Formula, Symmetry, Case, Functional, Remark, Surface energy [J/m²]
trigonal Ti6NbV7S26 (0001), "P-3, no. 147", -, r²SCAN, -, 0.2
hexagonal CsTiTa2S6 (0001), "P6_3/mcm, no. 193", -, r²SCAN, -, 0.2
Mg9Hg8Br18, P-31m, (0001) surface, r²SCAN, -, 0.0
orthorhombic La2Ir (101), "Pnma, no. 62", -, r²SCAN, -, 0.5
FeNb2O3, P4/mmm, (221) surface, GGA-PBEsol, -, 1.8
orthorhombic magnesium silicon nitride (110), "Pna2_1, no. 33", -, r2SCAN+rVV10, may be polar, 2.6
Ag2Cd2AlV3O12, Cc, (120) surface, GGA-PBEsol, -, 0.6
In6W2TeO18, P321, (30-32) surface, r²SCAN, -, 1.2
trigonal Rh7Pt3Sn2 (0001), "P-3m1, no. 164", -, r²SCAN, -, 0.9
triclinic LiY9W4O24 (-111), "P-1, no. 2", -, r²SCAN, -, 1.2
orthorhombic SrLaAlTaO5N (100), "Imm2, no. 44", -, r²SCAN, -, 1.5
rhombohedral Ta7O13N3 (02-21), "R3m, no. 160", -, r²SCAN, may be polar, 1.0
A15 Mo3Pt, Pm-3n, (310) surface, r²SCAN, -, 2.9
PbY2O2, I4/mmm, (101) surface, r²SCAN, -, 0.9
Hf2Ta2C3N, P4/mmm, (001) surface, r²SCAN, -, 1.7
tetragonal TiTe4 (111), "P4/mcc, no. 124", -, r2SCAN+rVV10, -, 0.4